Simulation summary

Calculations on Ca(111) on B-ended Mo2B(001) (CuAl2 structure) with r2SCAN+rVV10 yield a W_sep of 2.35 J/m², a metal–substrate work of adhesion Wa (not exceeding 2σ_metal) of 1.12 J/m², a contact angle (CA) of 0 degrees and an interfacial spacing d of 1.97 angstrom.

With r2SCAN+rVV10, we obtain for triclinic Bi₄O₇(010) on top of cubic germanium(111) a W_sep of 1.43 J/m², a shortest film–substrate distance of 1.77 angstrom and a potential step due to the interface dipole of -0.73 eV.

Calculations on trigonal titanium diselenide (0001) on top of tetragonal yttrium tetraboride (100) with r2SCAN+rVV10 yield a W_sep of 1.29 J/m², a shortest film–substrate distance of 2.01 angstrom and a contact potential difference Φ(film) − Φ(substrate) of 1.71 eV.

With r2SCAN+rVV10, we obtain for C2/c Y2SiO5(11-1) on Pnma Sr2Si(010) a W_sep of 1.49 J/m², a shortest film–substrate distance of 2.47 angstrom and a potential step due to the interface dipole of -1.30 eV.

Calculations on orthorhombic Ba₃P₄(010) on top of orthorhombic magnesium silicon nitride (100) with r2SCAN+rVV10 yield a W_sep of 1.06 J/m², a shortest film–substrate distance of 1.75 angstrom and a potential step due to the interface dipole of -0.96 eV.

With r2SCAN+rVV10, we obtain for Im-3m K(110) on Ia-3 Dy2O3(110) (remark: this method failed a lab check: work of separation) a W_sep of 0.61 J/m².

Calculations on I-42d SiO2(110) on Pca21 ZrO2(100) with r2SCAN+rVV10 yield a W_sep of 3.12 J/m², a shortest film–substrate distance of 1.64 angstrom and a potential step due to the interface dipole of 1.40 eV.

With r2SCAN+rVV10, we obtain for rhombohedral Bi₂Te₂S(0001) on top of PuBr3-type dysprosium chloride (010) a W_sep of 0.20 J/m², a shortest film–substrate distance of 3.73 angstrom and a potential step due to the interface dipole of 0.03 eV.

With r2SCAN+rVV10, we obtain for Pm-3m RuAl(100) on Pm-3m LaMg(100) a W_sep of 4.08 J/m², a shortest film–substrate distance of 2.29 angstrom and a contact potential difference Φ(film) − Φ(substrate) of 1.90 eV.

With r2SCAN+rVV10, we obtain for cubic scandium trialuminide (110) on top of orthorhombic AlInN₂(100) [wurtzite (11-20)] (remark: this method failed a lab check: work of separation) a W_sep of 2.52 J/m².

With r2SCAN+rVV10, we obtain for fcc gold(111) on top of hexagonal Hf₃Al₃C₅(0001) a W_sep of 3.21 J/m², a shortest film–substrate distance of 2.46 angstrom and a contact potential difference Φ(film) − Φ(substrate) of 2.03 eV.

Calculations on fcc palladium(100) on top of hexagonal silicon nitride (10-10) with r2SCAN+rVV10 (remark: this method failed a lab check: work of separation) yield a W_sep of 2.68 J/m².

With r2SCAN+rVV10, we obtain for C15 ZrW₂(100) on top of cubic manganese selenide (100) (remark: this method failed a lab check: work of separation) a W_sep of 3.19 J/m².

With r2SCAN+rVV10, we obtain for marcasite-type copper diselenide (010) on top of cubic zinc sulfide (100) (remark: this method failed a lab check: work of separation) a W_sep of 0.41 J/m².

Calculations on the titanium(0001)/K-terminated potassium magnesium fluoride (001) interface with r2SCAN+rVV10 (remark: the interface didn't stay intact; this method failed a lab check: a work of adhesion's change between two substrates) yield a W_sep of 0.44 J/m², a metal–substrate work of adhesion Wa (not exceeding 2σ_metal) of 0.44 J/m² and a contact angle (CA) of 145 degrees.

With r2SCAN+rVV10, we obtain for monoclinic Cu₂SiSe₃(010) on top of rhombohedral barium titanate (11-20) a W_sep of 1.34 J/m², a shortest film–substrate distance of 1.66 angstrom and a potential step due to the interface dipole of 1.69 eV.